Calculated properties

crystal  system  method  net spin on all the As atoms [electrons]  net spin on all the B atoms [electrons]  net spin on all the Ga atoms [electrons]  net spin on all the N atoms [electrons]
gallium nitride (GaN)  substitutional B on the Ga site adjacent to substitutional As on the N site, Q = +1, S = 1/2, point group ~Cs  DD-PBE0 on HSE06 geometries  0.36  0.07  0.07  0.50